r²SCAN run on LaRuC2 [Cmcm], +4.5% shear strain between [001] and [100] finished: avg. NN distance r_NN = 1.872 Å, shortest Ru–neighbor distance in the first coordination shell = 2.102 Å, distance from Ru to its farthest first-shell neighbor = 2.214 Å
PBEsol+SOC run on hexagonal MnTiAs [P-62m] finished: DOS near E_F (about ±0.2 eV) = 0.732 states/eV per atom
r²SCAN run on monoclinic Ga5AlIn2P6Sb2 [Pm] finished: atomic volume = 23.7 Å^3/atom
HSE run on rhombohedral HfAl2MgO6 [R3] finished: electron effective mass m* = 0.68 m0
HSE run on LaAu6Si2 [P4/mmm], -1.6% biaxial strain in the (001) plane finished: calculated energy gap = 0.00 eV
TM run on rhombohedral Co3FeSc2 [R-3m] finished: net magnetization = 0.78 μB/atom
r²SCAN run on tetragonal Al4Ni3Co [P4/mmm] finished: net magnetization = 0.16 μB/atom
GGA-PBEsol run on tetragonal CuAu3Cr2 [P4/mmm] (remark: not the ground state) finished: calculated energy gap = 0.00 eV